Simulation summary

According to r2SCAN meta-GGA, the (110) facet of RuPt₅Pd₄ (space group P4/mmm, No. 123) (7.7 Å thick) has an electron work function of 5.3 eV. According to DFT-LDA, a sheet of GaSBr (space group Pmn21) (1 layer) has a computed direct gap Eg,dir of 2.455 eV. At the GW (G0W0@r2SCAN) level, ordered Mg₀.₂₅Cd₀.₂₅Zn₀.₅O (space group I4̄2m, No. 121) shows a computed widest DOS gap near the Fermi level EF of 2.371 eV and a computed HOMO-LUMO gap of 2.371 eV. At the EAM (force field) level, the (110) facet of TaMoNiAl (space group F4̄3m, No. 216) (8.7 Å thick) shows a surface energy σ of 1.5 J m⁻².